When the reaction Si-O + HBr → Si-Br + H-O of one molecule with one Si-O bond in methyl-terminated OSG (SiCOH) with Me/Si ≈ 0.67 (Si<sub>27</sub>C<sub>18</sub>O<sub>45</sub>H<sub>54</sub> cell) (at the product geometry following scission of a representative 1.62 Å bond in a 150° Si–O–Si linkage, attacked Si originally attached to 3 O and 1 C, leaving-group O to 2 Si) is calculated with r2SCAN+rVV10 (remark: the glass is a bond-switching model), the distance from the attacked Si to the leaving O is 3.69 Å, the distance from the attacked Si to the molecule's Br is 2.21 Å, the distance from the molecule's Br to the transferred H is 2.90 Å and the distance from the leaving O to the transferred H is 0.97 Å. When an H atom (of a hydroxyl; nearest O at 0.968 and 2.65 Å; its O has Zn at 1.99 Å (which has 4 O), In at 2.12 Å (4 O), In at 2.54 Å (5 O)) at an O vacancy holding two H (charge +2; as one H on metal and a hydroxyl; the missing O was bonded to 1 In and 3 Zn; nearest metals Zn at 1.9 Å, In at 1.9 Å, Zn at 2.0 Å, Zn at 3.1 Å and Zn at 3.2 Å) in low-density a-InGaZnO<sub>4</sub> (ρ = 4.75 g/cm³) is calculated with r2SCAN meta-GGA (remark: such values missed their lab check, which had only other elements; a learned potential made the glass), the quadrupole coupling C_Q of ²H is 0.294 MHz and the field-gradient asymmetry η is 0.05. We ran r2SCAN on r2SCAN+rVV10 geometries on an N atom (in C4H12N2Ti; bonded to 2 C and Ti) of the adsorbed product of the step O-H* + O-Ti(NMe2)3* → (O)2Ti(NMe2)2* + HNMe2 (earlier: Ti(NMe2)4 binds at O-H and loses NMe2 as HNMe2) on hydroxylated anatase TiO<sub>2</sub>(001) at a terminal OH coverage of 4.7 nm⁻² (surface concentration Γ = 0.78 nm⁻²) (remark: the real surface's full reconstruction is left out; the product may have lower forms) and found that its Bader charge of N (ground state) is -1.19 e, its Bader charge of N (with the core hole, counting its charge) is -1.18 e and its adsorbate's gain of Bader electrons with the core hole (which overstates the charge transfer) is 0.31. We ran PBE0-D3(BJ)//ωB97X-D3(BJ) on the dissociative (e,2e) reaction of gas-phase GaBr yielding Ga⁺ and atomic Br (remark: not checked against measurements) and found that its thermochemical threshold energy at 0 K is 10.21 eV. We ran ωB97M-V//ωB97X-D3(BJ) on the gas-phase unimolecular decomposition of the Fe(CO)<sub>3</sub>(PH<sub>3</sub>) cation to the Fe(CO)<sub>2</sub>(PH<sub>3</sub>) cation and neutral CO (remark: not checked against measurements; far from the other functionals; a ground state's spin is unsure) and found that its dissociation energy at 0 K is 0.78 eV. When the O atom (of those within 4 Å) whose 1s level changes most at an O vacancy holding two H (charge 0) in amorphous In-Ga-Zn oxide (In:Ga:Zn = 3:1:2) is calculated with r2SCAN ΔSCF (remark: not checked against measurements; a learned potential made the glass; some sites include a lasting rearrangement of the glass), the core-level O 1s binding-energy shift (relative to its element's mean in the defect-free film, mean over 5 sites) is -0.30 eV, the core-level O 1s binding-energy shift (relative to its element's mean in the defect-free film, lowest of 5 sites) is -0.64 eV, the core-level O 1s binding-energy shift (relative to its element's mean in the defect-free film, highest of 5 sites) is 0.18 eV and the scatter (1σ) of the core-level O 1s binding-energy shift (over 5 sites) is 0.32 eV. When the dissociation of Al(iPr-AMD)(CH<sub>3</sub>)<sub>2</sub>* into Al(CH<sub>3</sub>)<sub>2</sub>* and iPr-AMD* on the Al/Ni-terminated NiAl(110) surface (iPr-amd: N,N'-diisopropylacetamidinate) is calculated with rev-vdW-DF2 (remark: this method missed its lab check), the activation barrier from the adsorbed reactant is 0.09 eV and the energy of the transition state relative to the gas-phase reactant is -0.73 eV. When the surface reaction CH<sub>2</sub>C(CH<sub>2</sub>)NC(a) → CH<sub>2</sub>CCH<sub>2</sub>(a) + CN(a) over Ni-terminated Ni<sub>2</sub>Si(100) (δ phase, axes b < a < c) is calculated with RPBE//rev-vdW-DF2, the activation barrier from the adsorbed reactant is 1.30 eV. We ran RPBE//rev-vdW-DF2 on Mo(C<sub>2</sub>H<sub>5</sub>)I<sub>3</sub>* dissociation into MoI<sub>3</sub>* and C<sub>2</sub>H<sub>5</sub>* on Mo(110) (remark: this method puts whole depositions too far uphill; a bond is so stretched that an adsorbate may be little more than its pieces) and found that its reaction energy (each species adsorbed separately) is -0.36 eV. When the 180° wall between polar domains on the (11-20) plane of wurtzite Zn<sub>0.667</sub>Mg<sub>0.333</sub>O (armchair inversion domain boundary, single random configuration of 240 sites) is calculated with LDA on r2SCAN+rVV10 geometries (remark: not checked against measurements), the wall energy is 204 mJ/m² and the mean barrier for the wall to move one step, held flat is 126 mJ/m². When dissociative electron ionisation of an isolated PH<sub>2</sub>(NH<sub>2</sub>) molecule into PH(NH<sub>2</sub>)⁺, atomic hydrogen and 2 outgoing electrons is calculated with CCSD(T)//ωB97X-D3(BJ) (remark: not checked against measurements), the thermochemical threshold energy at 0 K is 10.52 eV. We ran rev-vdW-DF2 on RhCl(CO) on Rh(111) with 6.0 preadsorbed N atoms per nm² (cell cross-section 1.01 nm^2) (remark: this method missed its lab check on clean surfaces; the layer has a lower arrangement that the search missed) and found that its formation energy (against Rh(s), CH4(g), H2O(g), HCl(g) and H2(g)) is 1.12 eV and its change in adsorption energy from the clean surface (positive if weaker) is 0.70 eV. When the recoil ejection of SiHF from the surface of H/Si(100)-(2×1) (1 H per dimer atom) + HF (0.8 nm⁻²) (single trajectory, recoil energy 6.135 eV, whole SiHF group kicked along the outward surface normal, 2 Si–Si bonds to the surface, group's Si atom 1.34 Å below the topmost atom, 1.18 nm² cell, 0 K) is calculated with r2SCAN molecular dynamics, the rise of the SiHF (at 11.8 fs) is 0.570 Å, the rise of the SiHF (at 22.3 fs) is 1.01 Å, the rise of the SiHF (at 37.3 fs) is 1.50 Å, the rise of the SiHF (at 61.3 fs) is 2.00 Å, the rise of the SiHF (at 106.3 fs) is 2.50 Å and the rise of the SiHF (at 157.3 fs) is 3.01 Å. When the gas-phase abstraction Ir(EtCp)(cod) + H → Ir(cyclo[C(CHCH3)CHCHCHCH])(cod) + H2 (cod: 1,5-cyclooctadiene) is calculated with ωB97X-D3(BJ), the activation entropy at 298 K and 1 bar (from separated reactants, doublet path) is -94.3 J/(mol K) and the zero-point contribution to the activation enthalpy (from separated reactants, doublet path) is -7.4 kJ/mol. We ran optB88-vdW//PBE0-D3(BJ) on the gas-phase reaction BH2F → BF + H2 (remark: the same calculation in ωB97M-V missed its lab check on main-group barriers) and found that its activation enthalpy at 298 K (one step) is 369.3 kJ/mol. When interstitial N in 4H-SiC in P63mc (4H polytype, charge 0, Cs symmetry, local vibrational mode: the 3rd highest of 4) is calculated with r2SCAN meta-GGA, the share of the mode's kinetic energy (on the defect's N) is 0.72, the share of the mode's kinetic energy (on a Si 1.68 Å from the defect's N) is 0.12, the share of the mode's kinetic energy (on a Si 1.71 Å from the defect's N) is 0.07, the share of the mode's kinetic energy (on a C 1.38 Å from the defect's N) is 0.03 and the angle of the motion from the c axis (for the defect's N) is 35 degrees. When Ba on Mo's site in 2H-MoS2 in P63/mmc is calculated with r2SCAN+rVV10 (remark: this charge state isn't settled), the Bader charge of the Ba atom (defect charge 0) is 1.21 e, the Bader charge of the Ba atom (defect charge -1) is 1.18 e and the Bader charge of the Ba atom (defect charge -3) is 1.09 e. We ran LAK on r2SCAN geometries on a Zn atom (neighbours O at 1.91, 1.92 and 2.09 Å; nearest metal Zn at 2.92 Å; 1.76 Å from the defect) at an O vacancy (charge +1; the missing O was bonded to 1 Ga and 3 Zn; nearest metals Zn at 1.8 Å, Zn at 1.8 Å, Zn at 2.1 Å, Ga at 2.7 Å and In at 3.5 Å) in amorphous oxide with a metal composition of In:Ga:Zn = 1:2:1 (remark: a learned potential made the glass; it may ionize in a larger cell; this form is never the stable one in HSE06) and found that its net s spin on the atom (in its PAW sphere) is 0.046 electrons, its net p spin on the atom (in its PAW sphere) is 0.044 electrons and its net d spin on the atom (in its PAW sphere) is 0.005 electrons. When interstitial H in zinc-blende BP in F-43m (charge -1, no free-carrier scattering, 1e20 defects/cm³, 300 K, relaxation-time approximation) is calculated with r2SCAN + T-matrix and Boltzmann transport (remark: this method missed its lab check on dopants that give free carriers), the phonon frequency (below which 50% of the heat is carried) is 4.1 THz and the phonon mean free path (below which 50% of the heat is carried) is 980 nm. We ran PBE0-D3(BJ)//ωB97X-D3(BJ) on the exit-channel complex of the gas-phase Al(CH<sub>3</sub>)<sub>2</sub>Cl + SiHCl<sub>3</sub> → Al(SiCl<sub>3</sub>)(CH<sub>3</sub>)<sub>2</sub> + HCl silylation (singlet spin state) (remark: not checked against measurements) and found that its enthalpy at 298 K relative to the separated reactants is 96.7 kJ/mol. We ran HSE06 hybrid DFT on the Ge<sub>Mg</sub> defect in B1 MgO (lowest-energy configuration for each charge state) (remark: not checked against measurements) and found that its isotropic principal value of the elastic dipole (positive if it expands the crystal) (charge 0) is 9.9 eV. We ran transition-state theory on optB88-vdW//r2SCAN+rVV10 on trichloro(cyclopentadienyl)hafnium adsorbed on a full inhibitor layer of acetylacetone (enol) (bound by Hacac → C5H7O2* + ½ H2; 2.5 per nm²), less one molecule per cell, on bare Ru(0001) (1.57 nm² cell) (remark: not checked against measurements; with estimated vibrations) and found that its Arrhenius activation energy of molecular desorption (250 °C) is 1.19 eV, its log10 of the rate constant of molecular desorption in s⁻¹ (150 °C) is 4.9, its log10 of the rate constant of molecular desorption in s⁻¹ (250 °C) is 7.6 and its log10 of the rate constant of molecular desorption in s⁻¹ (350 °C) is 9.4. When the etch reaction SrF2(s) + 2 CH4(g) → Sr(CH3)2(g) + 2 HF(g) of SrF<sub>2</sub>(s) in Fm-3m is calculated with HSE06-D3(BJ)//r2SCAN+rVV10 (remark: only r2SCAN+rVV10 has a lab check's verdict), the overall reaction energy per atom removed is 9.98 eV. We ran ωB97M-V//ωB97X-D3(BJ) on the gas-phase electron-impact dissociative ionization Ga(NH<sub>3</sub>) + e⁻ → NH<sub>3</sub>⁺ + Ga + 2e⁻ (remark: not checked against measurements) and found that its thermochemical threshold energy at 0 K is 10.44 eV.